DFT results

formula, symmetry, system, theory, remark, result
β-silicon nitride, -, "substitutional H impurity at the N site, on the 2c site with 3 Si neighbours at a mean 1.73 Å", DD-RSH-CAM, -, "nearest-neighbour H–Si distance, charge state +2 1.77 Å; distance of the H atom from the lattice site, charge +2 0.32 Å; nearest-neighbour H–Si distance, charge state 0 1.42 Å; distance of the H atom from the lattice site, charge 0 0.71 Å; nearest-neighbour H–Si distance, charge state -2 1.57 Å; distance of the H atom from the lattice site, charge -2 1.25 Å"
Rh2Ge, Pnma, "r2SCAN structure, axes b < a < c", r2SCAN + spin-orbit coupling + Boltzmann transport with a constant mean free path, the same calculation in r2SCAN missed its lab check, "295 K Hall concentration (unsigned, from the mean Hall coefficient) 5.60 ×10²² cm⁻³; μH(295 K) per nm of mean free path 0.729 cm²/Vs"
Bi_S point defect in suspended monolayer 1T-HfS2, -, -, dielectric-dependent range-separated hybrid r2SCAN, such values missed their lab check, acceptor level (-/0) above Ev 2.13 eV; acceptor level (-/0) below Ec 0.92 eV; (0/-1) transition level referenced to vacuum -5.36 eV
"amorphous multicomponent oxide with In, Ga and Zn cations in a mole ratio of 3:1:1", -, "In atom (bonded to 5 O; 2.95 Å from the defect) at interstitial H (charge -1; as a hydroxyl; nearest metals In at 2.4 Å, In at 2.5 Å, In at 2.9 Å, Ga at 2.9 Å and Ga at 3.3 Å)", HSE06 on r2SCAN geometries, "such values missed their lab check, which had only other elements; a learned potential made the glass; metals trap two of the electrons, and in HSE06 such forms are almost never as stable as charge +1", C_Q (e²qQ/h) of ¹¹⁵In 166 MHz
interstitial H in non-crystalline Ga-Zn oxide of metal ratio Ga:Zn = 5:1, -, "mean over sites, Fermi level at the conduction band minimum, against ½H2", DD-PBE0, "a learned potential made the glass; not checked against measurements; some of its traps are shallow in r2SCAN, and may ionise in a larger cell", defect formation energy E^f[X^q] for q = -1 -0.11 eV
4H-SiC, P63mc, "interstitial N, 4H polytype, charge +2, spin 1/2, about Cs symmetry, nucleus: Si with 4 C at 1.84 to 1.90 Å, 2.65 Å from the atom with the most spin", HSE06, the isotropic part lacks core polarization, isotropic hyperfine interaction with the ²⁹Si nucleus -40.6 MHz; silicon-29 dipolar hyperfine coupling constant (A∥ − A_iso)/2 -14.1 MHz
amorphous InGaZnO4, -, "O atom (bonded to 3 In and 1 Zn; 2.72 Å from the defect) at an O vacancy holding two H (charge +2; as one H on metal and a hydroxyl; the missing O was bonded to 3 In and 1 Zn; nearest metals In at 2.0 Å, In at 2.3 Å, In at 2.4 Å, Zn at 2.4 Å and Zn at 3.0 Å)", LAK on r2SCAN geometries, such values missed their lab check; a learned potential made the glass, C_Q (e²qQ/h) of ¹⁷O 1.43 MHz
"Au(100) surface carrying 5.9 adsorbed bromine atoms per nm², with no termination before adsorption", -, "removal of one surface atom as AuBr(g), 1.34 nm² cell", RPBE//r2SCAN+rVV10, not checked against measurements; an upper bound, "energy cost of removal at the easiest site found, with any ligands abstracted from the surface 1.46 eV"
zinc(II) oxide, -, "migration of the Sn interstitial, path: the lowest for long-range travel within one plane, charge +2", HSE06, not checked against measurements, migration energy barrier 1.04 eV
"cubic rocksalt (B1) AlN with calcium and zirconium substituting 12.5% and 12.5% of the cations, respectively", -, "stress-free, one quasi-random Al36Ca6Zr6N48 cell", r2SCAN, the same calculation in r2SCAN+rVV10 missed its lab check, relative energy with respect to the wurtzite phase 296.5 meV per formula unit
Ru atom inserted into amorphous Si3N4, -, "charge +4, Fermi level at mid-gap, mean over cells' lowest sites", DD-PBE0 on r2SCAN geometries, not checked against measurements; a learned potential made the glass; charge or spin leaves the guest in some cells; an electronic state is unsure; the guest binds to a flaw of the glass in some cells, solution energy with a gas-phase Ru atom as reference 2.27 eV
gaseous PH2(OtBu), -, name: (tert-butoxy)phosphine, ωB97M-V without VV10//ωB97X-D3(BJ), not checked against measurements, electronic contribution to the mean static polarizability 12.1 Å3
pair of neutral Ne and I atoms in vacuum, -, "lowest electronic state found, spin-unrestricted", scalar-relativistic r2SCAN, -, net number of unpaired electrons at 3 Å 1
the reaction SiH3OC(CH3)(CHC(CH3)(O))* → SiH2OC(CH3)(CHC(CH3)(O))* + H* on Co/Si-terminated CoSi2(110), -, -, RPBE//rev-vdW-DF2, it probably has a faster way to split, TS energy vs. gas-phase reactant 0.20 eV
cyclo-CH2CH2CH2CH2CH2CH2 adsorbed on Ni(111), -, -, rev-vdW-DF2, -, "ΔE_ZPE,ads -0.06 eV; q_ads (Bader) 0.00 e; ΔΦ_ads at an area of 0.85 nm² per adsorbate -0.73 eV; highest harmonic vibrational frequency of the adsorbate 2960 cm⁻¹"
H adsorbed on the Si-terminated (112) surface of tetragonal MoSi2 with 9.7 preadsorbed N atoms per nm², -, 1.24 nm² cell, r2SCAN+rVV10//rev-vdW-DF2, the same calculation in rev-vdW-DF2 missed its lab check on clean surfaces; the surface itself rearranges; the layer rearranges into a lower form than its reference; may include a further rebuilding of the surface, formation energy E_f with respect to gaseous H2 -0.66 eV; shift in adsorption energy vs. the clean surface (positive if weaker) -0.03 eV
"amorphous multicomponent oxide with In, Ga and Zn cations in a mole ratio of 3:2:1", -, "Zn atom (bonded to 4 O; 3.73 Å from the defect) at an O vacancy (charge 0; the missing O was bonded to 2 In, 1 Ga and 1 Zn; nearest metals Zn at 1.7 Å, Ga at 1.7 Å, In at 2.6 Å, In at 3.0 Å and In at 3.7 Å)", r2SCAN, such values missed their lab check; a learned potential made the glass, C_Q (e²qQ/h) of ⁶⁷Zn 35.1 MHz; EFG asymmetry parameter η 0.38
additional Rh atom in carbon-doped oxide (SiCOH) with one methyl per Si atom, -, "charge 0, mean over cells' lowest sites", r2SCAN+rVV10 on r2SCAN geometries, not checked against measurements; the glass is a bond-switching model, insertion energy relative to bulk Rh 3.30 eV; solution energy with a gas-phase Rh atom as reference -2.49 eV
a-In-Ga-O (cation ratio In:Ga = 1:5), -, "O atom (bonded to 1 In and 2 Ga; 3.48 Å from the defect) at an O vacancy holding two H (charge 0; as two H on metals; the missing O was bonded to 3 Ga; nearest metals Ga at 2.0 Å, Ga at 2.0 Å, Ga at 2.5 Å, Ga at 3.2 Å and Ga at 3.6 Å)", LAK on r2SCAN geometries, such values missed their lab check; a learned potential made the glass, C_Q (e²qQ/h) of ¹⁷O 5.77 MHz
gallium(III) nitride, -, "substitutional W impurity at the Ga site, in its lowest form at each charge", DD-r2SCAN, not checked against measurements, "P_min (q = +1, EF at VBM), lowest principal value of the elastic dipole tensor Pij (P > 0 for expansion) 2.6 eV; intermediate principal value of the force dipole tensor (elastic dipole, positive for dilation of the crystal) in the +1 charge state, EF at the valence band top 9.1 eV; largest eigenvalue of the defect force-dipole tensor at charge +1, with the Fermi level at the valence band edge (positive when the defect expands the lattice) 9.1 eV"
"amorphous multicomponent oxide with In, Ga and Zn cations in a mole ratio of 4:2:3", -, "O vacancy (charge +1; the missing O was bonded to 1 In, 1 Ga and 1 Zn; nearest metals Ga at 1.9 Å, Zn at 2.4 Å, In at 2.5 Å, Zn at 2.9 Å and In at 3.5 Å)", HSE06 on r2SCAN geometries, not checked against measurements; a learned potential made the glass; it may ionize in a larger cell; this form is never the stable one in HSE06, "square root of the second central moment of the full EPR spectrum due to In, Ga and H hyperfine interactions 107.5 mT; square root of the second central moment of the full EPR spectrum due to In, Ga and H hyperfine interactions without the nucleus contributing most 29.7 mT; effective fraction of the ~170-atom cell over which the spin is delocalised (participation ratio) 0.027"
atomic F adlayer on Al-terminated RuAl(100), -, 1.07 nm² cell, optB88-vdW//rev-vdW-DF2, not checked against measurements, "average formation energy per adsorbate with respect to F2 gas, 0.9 adsorbates/nm² -4.85 eV; average formation energy per adsorbate with respect to F2 gas, 5.6 adsorbates/nm² -4.59 eV; average formation energy per adsorbate with respect to F2 gas, 9.3 adsorbates/nm² -4.47 eV; average formation energy per adsorbate with respect to F2 gas, 16.7 adsorbates/nm² -4.20 eV"
MoBr2* → MoBr* + Br* on the Si-terminated Mo3Si(110) surface, -, -, RPBE//rev-vdW-DF2, -, "ETS − EIS, with the adsorbed reactant as initial state 0.22 eV"
"Si(100)-(2×1), with one F on each dimer atom", -, "C atom (in C7H5CoO2; bonded to O and Co, and to Si of the surface) of reacted CoCp(CO)2 (inserted into a surface Si-Si bond), coverage 0.85 per nm²", r2SCAN ΔSCF on r2SCAN+rVV10 geometries, "its lab check passed, but had no case like this; other products may be lower", "EB(C 1s) (adsorbate-free surface E_vac = 0, calibrated to one experimental line) 290.69 eV"